We ran r²SCAN on TlYTe4 (space group P4/nbm) and found that its bulk modulus is 33 GPa.
When ordered Ga0.75Al0.25N (space group P3m1) is calculated with r²SCAN, the bulk modulus is 201 GPa.
We ran r²SCAN on epsilon-NiIn and found that its bulk modulus is 118 GPa.
When HfSi2O6 (space group C2/c) is calculated with r²SCAN, the bulk modulus is 90 GPa.
When CsInI2 (space group P2_1/c) is calculated with r2SCAN+rVV10, the bulk modulus is 11 GPa.
We ran r²SCAN on Sm2AlS (space group Cmcm) and found that its bulk modulus is 70 GPa.
We ran r2SCAN+D4 on Ge2Te3 (space group P-31m) and found that its bulk modulus is 29 GPa.
When BeAl2SiN4 (space group I-42m) is calculated with r2SCAN+rVV10, the bulk modulus is 221 GPa.
When Ba2GaGeN (space group P2_1/m) is calculated with r²SCAN, the bulk modulus is 33 GPa.
We ran r²SCAN on Ba6Rh2Ag (space group P-31m) and found that its bulk modulus is 17 GPa.
When Hf3Ti7Ga3Sb3 (space group P-62m) is calculated with r²SCAN, the bulk modulus is 125 GPa.
When BiScS3 (space group Pnma) is calculated with r2SCAN+rVV10, the bulk modulus is 48 GPa.
When Cd(C5H3O2N2)(N3) (space group P2_1/c) is calculated with r2SCAN+D4, the bulk modulus is 16 GPa.
When Zr2TiN (space group P6_3/mmc) is calculated with r²SCAN, the bulk modulus is 133 GPa.
When Ca2CuO3 (space group Immm) is calculated with r2SCAN+U, the bulk modulus is 125 GPa.
When MnPt7 (space group Fm-3m) is calculated with r²SCAN, the bulk modulus is 249 GPa.
When Pt3Al (space group P4/mbm) is calculated with r²SCAN, the bulk modulus is 242 GPa.
We ran r2SCAN+U on Al2V2O7 (space group C2/c) and found that its bulk modulus is 137 GPa.
We ran r2SCAN+rVV10 on Ba2CdS3 (space group Pnma) and found that its bulk modulus is 47 GPa.
When MgHgCd2Te4 (space group I-42m) is calculated with r2SCAN+rVV10, the bulk modulus is 42 GPa.
We ran r²SCAN on Zr10RhSb5 (space group I422) and found that its bulk modulus is 123 GPa.
When CaAl2Se4 (space group Cccm) is calculated with r2SCAN+rVV10, the bulk modulus is 40 GPa.
We ran r²SCAN on Ta3C (space group R-3m) and found that its bulk modulus is 243 GPa.
We ran r²SCAN on TlMn2S4 (space group P2/m) and found that its bulk modulus is 39 GPa.